Calculated properties

Calculations on the point defect V_In (q = 0) in InGaN2 (P-4m2, no. 115) (32-atom simulation cell) with GGA-PBE yield an avg. 1NN radial relaxation around the defect (+ outward, − inward) of 0.137 angstrom and a maximum host-atom displacement Δr_max of 0.154 angstrom.
With GGA-PBEsol, we obtain for a neutral Hf-on-Li antisite in LiHf2Rh4In (R-3m) (32-atom cell) an avg. 1NN radial relaxation around the defect (+ outward, − inward) of -0.015 angstrom and a maximum host-atom displacement Δr_max of 0.075 angstrom.
With rev-vdW-DF2, we obtain for the point defect Ge_Se (q = 0) (next to 3 Sb) in GeSb2Se4 (R3m, no. 160) (28-atom simulation cell) an avg. 1NN radial relaxation around the defect (+ outward, − inward) of -0.187 angstrom and a maximum host-atom displacement Δr_max of 0.234 angstrom.
Calculations on the point defect V_P (q = 0) (site 2 of 4) in TaWMo4P6 (Pmm2, no. 25) (24-atom simulation cell) with GGA-PBEsol yield an avg. 1NN radial relaxation around the defect (+ outward, − inward) of 0.015 angstrom and a maximum host-atom displacement Δr_max of 0.083 angstrom.
With GGA-PBE, we obtain for the point defect V_N (q = 0) (site 3 of 4) in Ge3N4 (P31c, no. 159) (28-atom simulation cell) an avg. 1NN radial relaxation around the defect (+ outward, − inward) of -0.083 angstrom and a maximum host-atom displacement Δr_max of 0.088 angstrom.
Calculations on the point defect V_O (q = 0) (site 1 of 3) in Ba3Zr2O7 (I4/mmm, no. 139) (24-atom simulation cell) with GGA-PBEsol yield an avg. 1NN radial relaxation around the defect (+ outward, − inward) of 0.006 angstrom and a maximum host-atom displacement Δr_max of 0.126 angstrom.
Calculations on the point defect Zn_Mg (q = 0) (site 2 of 3) in Mg6CdZnO8 (P4/mmm, no. 123) (32-atom simulation cell) with GGA-PBE yield an avg. 1NN radial relaxation around the defect (+ outward, − inward) of 0.031 angstrom and a maximum host-atom displacement Δr_max of 0.039 angstrom.
Calculations on the point defect Mo_Se (q = 0) (site 1 of 3) in NbMoSSe3 (P3m1, no. 156) (24-atom simulation cell) with rev-vdW-DF2 yield an avg. 1NN radial relaxation around the defect (+ outward, − inward) of -0.195 angstrom and a maximum host-atom displacement Δr_max of 0.290 angstrom.
With PBE+D3(BJ), we obtain for the point defect V_Te (q = 0) in Hf2S3Te (P3m1, no. 156) (24-atom simulation cell) an avg. 1NN radial relaxation around the defect (+ outward, − inward) of -0.009 angstrom and a maximum host-atom displacement Δr_max of 0.065 angstrom.
With GGA-PBEsol, we obtain for the point defect Co_Si (q = 0) in CaF2-type CoSi2 (24-atom simulation cell) an avg. 1NN radial relaxation around the defect (+ outward, − inward) of -0.016 angstrom and a maximum host-atom displacement Δr_max of 0.016 angstrom.
With GGA-PBEsol, we obtain for the point defect Cd_Mg (q = 0) (site 2 of 2) in Mg4CdZnO6 (P-3m1, no. 164) (48-atom simulation cell) an avg. 1NN radial relaxation around the defect (+ outward, − inward) of 0.122 angstrom and a maximum host-atom displacement Δr_max of 0.131 angstrom.
With GGA-PBE, we obtain for a neutral Sb vacancy in Ga3SbAs2 (P3m1) (24-atom cell) an avg. 1NN radial relaxation around the defect (+ outward, − inward) of -0.143 angstrom and a maximum host-atom displacement Δr_max of 0.628 angstrom.
Calculations on the point defect V_C (q = 0) in WC-type TaC (P-6m2, no. 187) (36-atom simulation cell) with DFT-LDA yield an avg. 1NN radial relaxation around the defect (+ outward, − inward) of 0.061 angstrom and a maximum host-atom displacement Δr_max of 0.068 angstrom.
Calculations on a neutral Mn vacancy in MnS (R-3m) (28-atom cell) with GGA-PBE yield an avg. 1NN radial relaxation around the defect (+ outward, − inward) of 0.138 angstrom and a maximum host-atom displacement Δr_max of 0.150 angstrom.
With GGA-PBE, we obtain for a neutral Zn vacancy (site 4 of 5) in MgZn5O6 (Cm) (24-atom cell) an avg. 1NN radial relaxation around the defect (+ outward, − inward) of 0.174 angstrom and a maximum host-atom displacement Δr_max of 0.198 angstrom.
With rVV10, we obtain for the point defect V_W (q = 0) (site 4 of 4) in W4SeTe7 (P3m1, no. 156) (36-atom simulation cell) an avg. 1NN radial relaxation around the defect (+ outward, − inward) of 0.024 angstrom and a maximum host-atom displacement Δr_max of 0.212 angstrom.
Calculations on a neutral Sb-on-Al antisite (site 1 of 3) in In2Al3SbAs4 (P1) (30-atom cell) with GGA-PBE yield an avg. 1NN radial relaxation around the defect (+ outward, − inward) of 0.266 angstrom and a maximum host-atom displacement Δr_max of 0.333 angstrom.
With DFT-LDA, we obtain for a neutral Ga-on-B antisite in Cu2GaBSe4 (I-4) (32-atom cell) an avg. 1NN radial relaxation around the defect (+ outward, − inward) of 0.293 angstrom and a maximum host-atom displacement Δr_max of 0.297 angstrom.
With GGA-PBEsol, we obtain for a neutral Si vacancy (site 2 of 2) in GeSi3O8 (Cmmm) (24-atom cell) an avg. 1NN radial relaxation around the defect (+ outward, − inward) of 0.101 angstrom and a maximum host-atom displacement Δr_max of 0.122 angstrom.
With r²SCAN, we obtain for the point defect V_N (q = 0) (site 2 of 8) in Ge3Si3N8 (Pm, no. 6) (28-atom simulation cell) an avg. 1NN radial relaxation around the defect (+ outward, − inward) of -0.079 angstrom and a maximum host-atom displacement Δr_max of 0.317 angstrom.
With r²SCAN, we obtain for a neutral Si vacancy in SnSiC2 (P-4m2) (32-atom cell) an avg. 1NN radial relaxation around the defect (+ outward, − inward) of 0.417 angstrom and a maximum host-atom displacement Δr_max of 0.418 angstrom.
Calculations on the point defect C_Ge (q = 0) (site 2 of 2) in Si3CGe2 (P3m1, no. 156) (24-atom simulation cell) with GGA-PBEsol yield an avg. 1NN radial relaxation around the defect (+ outward, − inward) of -0.324 angstrom and a maximum host-atom displacement Δr_max of 0.329 angstrom.
Calculations on the point defect Cu_Sn (q = 0) in Cu2AlSn (P-6m2, no. 187) (32-atom simulation cell) with GGA-PBEsol yield an avg. 1NN radial relaxation around the defect (+ outward, − inward) of -0.091 angstrom and a maximum host-atom displacement Δr_max of 0.091 angstrom.
Calculations on the point defect In_La (q = 0) in LaCu2In (Fm-3m, no. 225) (32-atom simulation cell) with GGA-PBEsol yield an avg. 1NN radial relaxation around the defect (+ outward, − inward) of -0.377 angstrom and a maximum host-atom displacement Δr_max of 0.856 angstrom.